Calculated properties

Q: What does MACE-MPA-0+D3(BJ) (machine-learned potential) give for monoclinic SnSiO₄ (space group Pc)?
A: The formation enthalpy is -2.25 eV atom⁻¹.

Task: estimate the WC result for hcp Ag (space group P63/mmc).
Answer: electronic density of states near the Fermi level (within about 0.4 eV) 0.292 states/eV per atom